LAK on r²SCAN geometries predicts that F-43m 3C-SiC with V impurities filling 3.12% of the C sites (N_V = 1.5×10²¹ cm⁻³) (neutral dopants in a periodic supercell, lattice constants fixed at the undoped r2SCAN values, 3m site symmetry, without SOC) (remark: not checked against measurements; the valence band edge is ill-defined) has a computed ⟨E_IB⟩ − E_V of the lowest majority-spin gap impurity band of 0.45 eV, a computed lower edge of the lowest majority-spin in-gap impurity band relative to the VBM of 0.27 eV, a computed lowest majority-spin in-gap IB top above the VBM of 0.60 eV, an occupation of the lowest majority-spin impurity-derived band between the VBM and CBM of 100 %, a fraction on V of the lowest majority-spin impurity band in the gap of 46 % and a V-neighbor fraction of the lowest majority-spin IB in the gap of 19 %.
r²SCAN predicts that InAlP2 in the P-4m2 structure with 12.5% C occupancy of the In sublattice (1.4×10²¹ cm⁻³) (ordered (non-random) alloy, ordered array of neutral dopants, undoped-host r2SCAN cell, site point group Cs, SOC off) (remark: not checked against measurements; another form is close in energy, and other methods may prefer it) has a computed ⟨E_IB⟩ − E_V of the lowest majority-spin gap impurity band of 0.33 eV, a computed lower edge of the lowest majority-spin in-gap impurity band relative to the VBM of 0.16 eV, a computed lowest majority-spin in-gap IB top above the VBM of 0.47 eV, an occupation of the lowest majority-spin impurity-derived band between the VBM and CBM of 100 %, a fraction on C of the lowest majority-spin impurity band in the gap of 29 % and a C-neighbor fraction of the lowest majority-spin IB in the gap of 34 %.
TASK on r²SCAN geometries predicts that Mn-doped InGaZnO4 (R3m, 11.1% of Zn sites substituted, 1.4×10²¹ cm⁻³) (Ga/Zn layer-ordered crystal, periodic neutral dopants, pristine r2SCAN cell, no SOC) (remark: not checked against measurements; the valence band edge is ill-defined) has a computed ⟨E_IB⟩ − E_V of the lowest majority-spin gap impurity band of 0.27 eV, a computed lower edge of the lowest majority-spin in-gap impurity band relative to the VBM of 0.24 eV, a computed lowest majority-spin in-gap IB top above the VBM of 0.30 eV, an occupation of the lowest majority-spin impurity-derived band between the VBM and CBM of 100 %, a fraction on Mn of the lowest majority-spin impurity band in the gap of 68 % and a Mn-neighbor fraction of the lowest majority-spin IB in the gap of 17 %.
HSE06 on r²SCAN geometries gives Zn2SnO4 (P4122) with Ta on 12.5% of the Zn sites (3.1×10²¹ cm⁻³) (periodic array of neutral dopants, site beside 6 O, at the undoped r2SCAN lattice, site symmetry 1, no spin-orbit coupling) (remark: not checked against measurements) a computed ⟨E_IB⟩ − E_V of the lowest majority-spin gap impurity band of 0.19 eV, a computed lower edge of the lowest majority-spin in-gap impurity band relative to the VBM of 0.06 eV, a computed lowest majority-spin in-gap IB top above the VBM of 0.29 eV, an occupation of the lowest majority-spin impurity-derived band between the VBM and CBM of 100 %, a fraction on Ta of the lowest majority-spin impurity band in the gap of 1 % and a Ta-neighbor fraction of the lowest majority-spin IB in the gap of 14 %.
r²SCAN predicts that AlSb (space group F-43m) doped with O to 1.1×10²¹ cm⁻³ (6.25% substitution of Sb) (periodic array of neutral dopants, undoped r2SCAN+rVV10 lattice, site symmetry 3m, no SOC) (remark: not checked against measurements) has a computed ⟨E_IB⟩ − E_V of the lowest majority-spin gap impurity band of 0.37 eV, a computed lower edge of the lowest majority-spin in-gap impurity band relative to the VBM of 0.08 eV, a computed lowest majority-spin in-gap IB top above the VBM of 0.46 eV, an occupation of the lowest majority-spin impurity-derived band between the VBM and CBM of 100 %, a fraction on O of the lowest majority-spin impurity band in the gap of 7 % and an O-neighbor fraction of the lowest majority-spin IB in the gap of 26 %.